First-principles data

Within r2SCAN meta-GGA, Y3SbSe2 (Immm, #71) is found to have a density of states within about 0.2 eV of the Fermi level of 0.424 states/eV per atom. Ta2Si3C4Ge (I-4m2) (-1.5% biaxial strain in the (110) plane) was studied in HSE06 hybrid DFT, where its density of states within about 0.2 eV of the Fermi level equals 0.396 states/eV per atom, its energy relative to the unstrained cell equals 4.762 meV/atom and its mean in-plane stress, positive in tension equals -3.795 GPa. Within DFT (PBEsol), Pd4PtAg4 (I4/mmm, #139) (-1% uniaxial strain along [001]) is found to have a density of states within about 0.2 eV of the Fermi level of 0.520 states/eV per atom, an energy relative to the unstrained cell of 0.338 meV/atom and a uniaxial stress, positive in tension of -0.743 GPa. SrPd2Al (Pmmn) was studied in N12, where its density of states within about 0.2 eV of the Fermi level equals 0.367 states/eV per atom. Within DFT-LDA, ScNiC2 (Amm2, #38) (on the lattice of LaNiC2) is found to have a density of states within about 0.2 eV of the Fermi level of 0.409 states/eV per atom and a mean Fermi velocity of 3.074 10⁵ m/s. Within HSE06 hybrid DFT, CdRu2Al3 (P4/mmm, #123) is found to have a density of states within about 0.2 eV of the Fermi level of 0.203 states/eV per atom, a shear modulus (Hill average) of 78.16 GPa, a Young's modulus (Hill average) of 193.1 GPa, an elastic constant C11 of 302.5 GPa, an elastic constant C12 of 91.70 GPa and an elastic constant C13 of 77.00 GPa. Sc3As2S (Immm, #71) was studied in MS-B86bl, where its density of states within about 0.2 eV of the Fermi level equals 0.288 states/eV per atom. PtHg2Zn3 (P4/mmm) was studied in SG4, where its density of states within about 0.2 eV of the Fermi level equals 0.283 states/eV per atom. Within DFT-LDA, HfBC (P63/mmc, #194) is found to have a density of states within about 0.2 eV of the Fermi level of 0.362 states/eV per atom. Within r2SCAN+SOC, InB4P5 (R3m, #160) is found to have a density of states within about 0.2 eV of the Fermi level of 0.167 states/eV per atom. Within MS2, L12 TiIr3 (Pm-3m, #221) (+2% biaxial strain in the (111) plane, other dimensions held) is found to have a density of states within about 0.2 eV of the Fermi level of 0.697 states/eV per atom, a mean Fermi velocity of 4.577 10⁵ m/s, an energy relative to the unstrained cell of 28.15 meV/atom and a mean in-plane stress, positive in tension of 14.95 GPa. Y2InCu3 (P4mm) (on the lattice of Y2AgCu3) was studied in HSE03+SOC, where its density of states within about 0.2 eV of the Fermi level equals 0.470 states/eV per atom. NiTe (R-3m) (+2% uniaxial strain along [1-100]) was studied in HSE12s+SOC, where its density of states within about 0.2 eV of the Fermi level equals 0.534 states/eV per atom and its mean Fermi velocity equals 6.398 10⁵ m/s. Ga5N4Sb (Cm, #8) was studied in vdW-DF2 (remark: doubtful), where its density of states within about 0.2 eV of the Fermi level equals 0.105 states/eV per atom. YGaH6 (R-3m, #166) (+1% biaxial strain in the (0001) plane) was studied in DFT (PBEsol), where its density of states within about 0.2 eV of the Fermi level equals 0.110 states/eV per atom, its energy relative to the unstrained cell equals 0.843 meV/atom and its mean in-plane stress, positive in tension equals 1.691 GPa. Mg2CuGa3 (Pmm2) was studied in r2SCAN+rVV10, where its density of states within about 0.2 eV of the Fermi level equals 0.300 states/eV per atom.